Calculated properties

According to RPBE, the Fe2CoNi(1 1 0) surface (Pmmm) (8.2 Å thick film) has a density of electronic states g(E) within roughly 0.2 eV on either side of the Fermi level of 1.160 states/eV per atom, a DOS spin polarization near EF of -72.26 % and a maximum site-projected spin moment of 2.917 μB.

According to LDA, a neutral zirconium vacancy in ZrPtSSe3 (P3m1) (24-atom supercell) has a density of electronic states g(E) within roughly 0.4 eV on either side of the Fermi level of 0.435 states/eV per atom.

At the PBE level, a 2D form of ordered Sn0.5Ge0.5Se (Pmc2_1) (3-layer slab) (remark: doubtful) shows a conduction band minimum below the vacuum level of 4.25 eV.

At the PBE level, niobium replacing hafnium in FeB-type hafnium monosilicide (25% Nb-doped) shows a density of electronic states g(E) within roughly 0.4 eV on either side of the Fermi level of 0.372 states/eV per atom.

At the HSE06 level, O substituting for F (2-fold site) in KNaMg2F6 (P4/mmm) (16.7% O) shows a calculated max. energy gap near EF of 5.390 eV, a calculated energy gap between occupied and unoccupied states of 0.000 eV, a total magnetization of the cell of 1 μB and a maximum site-projected spin moment of 0.800 μB.

According to PBE, cadmium replacing gallium (site 1 of 4) in a sheet of In2Ga4SeS5 (1 in every 12 substituted) (remark: doubtful) has a conduction band minimum below the vacuum level of 5.71 eV.

According to PBEsol, silicon replacing aluminum in RhAl2 (Fm-3m) (1 in every 16 substituted) has a density of electronic states g(E) within roughly 0.4 eV on either side of the Fermi level of 0.424 states/eV per atom.

At the r2SCAN+D3(BJ) level, the ordered Si0.5Sn0.5(10-10) surface (P6_3mc) (hydrogen-terminated film, 11.0 Å thick) shows an ionization potential of 4.56 eV.

At the PET-OMat-S (machine-learned potential) level, a neutral Zn vacancy (site 1 of 2) in MgCdZn2O4 (P1) (32-atom cell, from the pure elements) shows an E_f of 5.65 eV.

According to PBE, the TaInS2(11-20) surface (P-6m2) (8.2 Å thick film) has a density of electronic states g(E) within roughly 0.2 eV on either side of the Fermi level of 0.546 states/eV per atom.

According to AM05, Mg3CuO4 (Pm-3m) has a density of electronic states g(E) within roughly 0.4 eV on either side of the Fermi level of 0.167 states/eV per atom.

According to PBE+rVV10L, neutral niobium on the molybdenum site in NbMoSe4 (P-6m2) (24-atom supercell, elemental reference states) (remark: doubtful: it includes the strain energy of another functional's geometry) has an E_f of -0.51 eV.

According to HSE06, Ga2CS (R3m) has a calculated VBM–CBM gap of 1.68 eV.

At the r2SCAN level, indium replacing silicon (site 5 of 5) in ordered Ge0.375Si0.625 (P1) (1 in every 20 substituted) (remark: doubtful: it includes the strain energy of another functional's geometry) shows an energy of substitution of 1.32 eV.

According to SevenNet-0 (machine-learned potential), ScTaMnCo (P4mm) has a cell volume per atom of 14.4 Å3/atom.

At the PET-MAD-S 1.6 (machine-learned potential) level, the (100) surface of MoIrCuAl6 (I4mm) (6.0 Å film) shows an E_surf of 1.23 J/m2.

According to PBE, a (010)-cut slab of ditantalum pentoxide (approximately 13 Å thick) has an ionization potential of 5.58 eV.

At the HSEsol level, bismuth replacing tellurium (site 3 of 3) in ordered RbTe0.5S0.5 (P3) (1 in every 9 substituted) shows a calculated energy gap between occupied and unoccupied states of 0.811 eV, a total magnetization of the cell of 1 μB and a maximum site-projected spin moment of 0.448 μB.

According to r2SCAN+D3(BJ), a neutral sulfur vacancy (site 6 of 7) in ordered Ta0.75Nb0.25S1.75Se0.25 (P3m1) (36-atom supercell) has a density of electronic states g(E) within roughly 0.4 eV on either side of the Fermi level of 0.553 states/eV per atom.

At the SevenNet-0 (machine-learned potential) level, the HfNiSi2(1 0 0) surface (Pmn2_1) (3.8 Å thick film) shows an E_surf of 1.28 J/m2.

At the rev-vdW-DF2 level, a 2D form of Ni2SbTe2 (P6_3/mmc) (1 monolayer) shows a work function φ of 4.89 eV.

At the r2SCAN+rVV10 level, ordered ZrS0.5Se0.75Te0.75 (P3m1) shows a lattice parameter a of 3.747 Å and a c of 26.71 Å.

Measurements on ZnSe (cubic, F-43m) find an electron affinity of 4.09 eV. At the PBE+D3(BJ) level, a 2D form of zinc monoselenide (P4/nmm) (1 monolayer) shows a conduction band minimum below the vacuum level of 3.57 eV.

At the PBE+D3(BJ) level, ordered In0.75Ga0.25As0.5Sb0.5 (Pm) (remark: doubtful: it includes the strain energy of another functional's geometry) shows an enthalpy of formation of 0.01 eV atom⁻¹.

At the HSE06@PBE level, BiSbTe3 (P2/m) shows a calculated VBM–CBM gap of 0.45 eV.

At the PW91 level, the (10-10) facet of sederholmite (nickel monoselenide) (6.3 Å thick film) shows an E_surf of 0.60 J/m2.

At the HSE06@PBE level, the Mg2ZnSi3N6(0 1 0) surface (Cm) (13.8 Å thick film) shows an ionization potential of 5.50 eV.

According to PBE, the ordered InP0.8As0.2(11-20) surface (R3m) (4.2 Å thick film) has an E_surf of 0.43 J/m2.

According to PBEsol, ordered Cd0.75Zn0.25S0.5Se0.5 (R3m) has a cell volume per atom of 25.0 Å3/atom.

At the PBE+D3(BJ) level, a 2D form of ordered W0.5Mo0.5S1.5Se0.5 (Cm) (1 monolayer) (remark: doubtful) shows an ionization potential of 5.42 eV.

At the PBEsol level, a neutral Nb-on-W antisite (site 1 of 3) in NbW3Se8 (Pmm2) (24-atom cell) shows a density of electronic states g(E) within roughly 0.4 eV on either side of the Fermi level of 0.353 states/eV per atom.

According to PBE, Zn4Te3S (P-43m) has a cell volume per atom of 27.0 Å3/atom.